Computed values

At the B3LYP-D4/C-PCM with no outer waters level, [Co(C2H3N4)(H2O)5]⁺ in aqueous solution (octahedral, quartet, ligand bound by 1 ring N; ligand, in any protonation state: 3-amino-1,2,4-triazole) shows a bond length from Co to the ligand's ring N of 2.068 Å, a shortest bond length from Co to water of 2.129 Å and a longest bond length from Co to water of 2.167 Å.